Computed values

With r2SCAN, we obtain for Sc2TlInSe4 in P2/m, no. 10 a calculated band gap of 0.59 eV.

Calculations on Fe2WCSn in P4/mmm, no. 123 with PET-OMat-S (machine-learned potential) yield an energy of formation of 0.16 eV/atom.

Calculations on VMoNi8 in P4/m, no. 83 with HSE06 yield an energy of formation of 0.04 eV/atom.

With MS1, we obtain for CN2OSe2 in P212121 a median energy of the optical transitions of 5.681 eV.